Calculated properties

H/Ge(001)-(2×1), H-covered everywhere but the reaction site, reaction SnH2* → Sn* + H2(g) (elimination from an adsorbed fragment; the group's H leaves with one of its own H atoms) bridging neighbouring atoms of two dimers in one row (Ge and Ge), 2.56 nm² cell / HSE06-D3(BJ)//r2SCAN+rVV10 with a CCSD(T) cluster correction (remark: not checked against measurements) / reaction energy (to the separated products) -0.05 eV / reaction energy (to the adsorbed products, before desorption) 0.29 eV
the reaction CCHCHCC* → CCHCHC* + C* on Al/Ru-terminated RuAl(110) / optB88-vdW//rev-vdW-DF2 (remark: not checked against measurements) / reaction energy (each species adsorbed separately) -0.09 eV
the reaction H2O* + F* → HF* + OH* on Ir(211) precovered with 12.8 F per nm², 1.09 nm² cell / optB88-vdW//rev-vdW-DF2 (remark: not checked against measurements; the layer rearranges into a higher form than its reference, and a lower one may exist; an adsorbed state may be short-lived) / reaction energy (each species adsorbed separately) 0.62 eV
*Rh(CH2CHCH2)3 + *O → *Rh(CH2CHCH2)2 + *CH2CH(CH2)O on Rh(100) / RPBE//rev-vdW-DF2 (remark: this method puts whole depositions too far uphill; a bond is so stretched that an adsorbate may be little more than its pieces) / reaction energy (each species adsorbed separately) -0.23 eV
Ru(10-10) at zero adsorbate coverage, etch step XeF2(g) → F (on 1 Ru) + XeF (on 2 Ru) (XeF2 breaking its Xe-F bond), 0.92 nm² cell / RPBE//r2SCAN+rVV10 (remark: not checked against measurements; its electronic state is in doubt; r2SCAN+rVV10's magnetism here may be an artefact) / reaction energy (from the separated reactants to the product) -2.27 eV